DFT results

Compound  Functional  Remark  Common logarithm of the desorption rate coefficient k_des in s⁻¹ at 200 °C  Common logarithm of the desorption rate coefficient k_des in s⁻¹ at 300 °C  Common logarithm of the desorption rate coefficient k_des in s⁻¹ at 400 °C
Si-terminated PtSi(011) with adsorbed cyclo[C(CH3)(SiH3)CHCHCHCH] (axes b < a < c)  detailed balance with unit sticking on optB88-vdW//rev-vdW-DF2  the same calculation in rev-vdW-DF2 missed its lab check on binding energies  0.1  3.3  5.5
Zn(C2H5)F(ads) on Mo(110)  detailed balance with unit sticking on optB88-vdW//rev-vdW-DF2  the same calculation in rev-vdW-DF2 missed its lab check on binding energies; some starts fell apart, so it may be short-lived  -2.2  1.1  3.5
RuOF3 adsorbed on Ru(0001)  detailed balance with unit sticking on RPBE//rev-vdW-DF2  the same calculation in rev-vdW-DF2 missed its lab check on binding energies  -13.4  -7.8  -3.9
RuCp2 adsorbed on Ru/Si-terminated CsCl-type RuSi(110)  detailed balance with unit sticking on rev-vdW-DF2  this method missed its lab check on binding energies  10.4  11.3  11.9